Calculations on MgMn6Nb4O18 (space group P3) with r2SCAN+U yield an average Bader charge of Mg of 1.76 e, an average Bader charge of Mn of 1.63 e, an average Bader charge of Nb of 2.81 e and an average Bader charge of O of -1.27 e.

Calculations on C13H10ClNO3S (space group P-1) with r2SCAN+rVV10 yield a V/N of 10.0 A^3/atom.

Calculations on Ca2LaZn2 (space group P4/mbm) with r²SCAN yield an average Bader charge of Ca of 1.27 e, an average Bader charge of La of 0.38 e and an average Bader charge of Zn of -1.46 e.

With r²SCAN, we obtain for GdOs2B2 (space group Fddd) a gadolinium 5d occupation number per atom of 1.9, an occupied Gd 5d band centre relative to EF of -2.89 eV, a gadolinium 4f occupation number per atom of 7.1, an occupied Gd 4f band centre relative to EF of -4.94 eV, an osmium 5d occupation number per atom of 6.9 and an occupied Os 5d band centre relative to EF of -3.00 eV.

Calculations on AgSb4Se7 (space group P-3m1) with r2SCAN+rVV10 yield a nearest-neighbour bond length d(Ag–Se) of 2.77 angstrom and a nearest-neighbour bond length d(Sb–Se) of 2.79 angstrom.

Calculations on Ba(O2)3 (space group C2/c) with r²SCAN yield a spin splitting between the valence band edges of 0.74 eV and an opposite-spin conduction band edge above the CBM of 4.21 eV.

Calculations on La11Ag9Au4 (space group Cmmm) with r²SCAN yield a DOS at EF with SOC of 0.77 per eV per atom.

Calculations on Sc2ZrAs2 (space group P4/mbm) with r²SCAN yield a N(EF) of 0.50 per eV per atom.